Computed values

- Y₂ZnIn [#44]: r²SCAN computed band gap 0.00 eV